DFT results

formula & system & functional & remark & core-level C 1s binding-energy shift (relative to C bonded to N and 3 C in gaseous SiH2(NHtBu)2, after adding the adsorbate-free surface's work function) [eV] & initial-state part of the C 1s shift (relative to C bonded to N and 3 C in gaseous SiH2(NHtBu)2, after adding the adsorbate-free surface's work function) [eV] & final-state (screening) part of the C 1s shift (relative to C bonded to N and 3 C in gaseous SiH2(NHtBu)2, after adding the adsorbate-free surface's work function) [eV] \\
\hline
clean (010)-oriented NiSi surface (Pnma convention, b shorter than a and c) & C atom (bonded to 3 C and N; C-C 1.52 to 1.53 Å, C-N 1.53 Å) of intact adsorbed SiH2(NHtBu)2, surface concentration Γ = 0.44 nm⁻² & r2SCAN ΔSCF on r2SCAN+rVV10 geometries & not checked against measurements; the thin slab distorts; the surface is metastable, as it has a lower form & -0.05 & 1.79 & -1.84 \\